Calculated properties

Li4SnSiS6 in P1, +1.5% uniaxial strain along [100]
functional: r2SCAN meta-GGA
onset of strong absorption (10 per μm): 3.186 eV
reflectance at 589 nm: 15.76 %
refractive index at 589 nm: 2.317
extinction coefficient at 589 nm: 0.000
refractive index at 193 nm: 2.375
extinction coefficient at 193 nm: 1.180